DFT results

DFT-r2SCAN predicts that H diffusion along the Σ5 (210)[001] symmetric tilt grain boundary in bcc Nb (remark: this method missed its lab check) has a solute segregation energy from the preferred site in bulk niobium (negative for binding) of -0.03 eV.